Calculated properties

transition-state theory on rev-vdW-DF2//r2SCAN+rVV10 predicts that bis(ethylcyclopentadienyl)ruthenium adsorbed on a full inhibitor layer of hexamethyldisilazane (bound by SiMe3(NHSiMe3) + H* → SiC3H9* + SiC3H11N; 2.8 per nm²) on a-SiO<sub>2</sub> (4.1 OH/nm²) (1.45 nm² cell, gas at 10 Pa) (remark: not checked against measurements; one patch of a glass that a learned potential made; the slab has a lower form; with estimated vibrations) has a log10 θ<sub>eq</sub> of the intact molecule at 250 °C, neglecting reactions of -10.5.